ωB97M-V/C-PCM//B3LYP-D4 gives the cleavage of the Cd–S bond by HF in water for the Cd(OH)(H2O)2-SH cluster model of CdS (extra explicit waters: 3, etchant: 1 M, path: new group binds to the metal first) (remark: this method missed its lab check; the metal has fewer neighbors than in many solids, so may react far more easily than its film; the metal may hold too few waters; ωB97M-V's barriers on metals are below measured ones) a Gibbs free energy of activation ΔG‡ at 25 °C for the greatest climb from the reactants or any previously reached minimum of 70.1 kJ mol⁻¹ and a log10 of the pseudo-first-order Eyring rate constant per bond in s⁻¹ at 25 °C and 1 mol/L etchant of 0.5.
HSE06-D3(BJ)//r²SCAN+rVV10 predicts that the reaction Ca* + 2 F* + SiI4(g) → Ca vacancy + CaFI(g) + SiFI3(g) at a top Ca atom (originally bonded to 7 F) on CaF2 (111) (A = 1.52 nm² per surface cell) (remark: r2SCAN+rVV10 missed its lab check on which materials etch) has a net reaction energy per atom removed of 5.60 eV.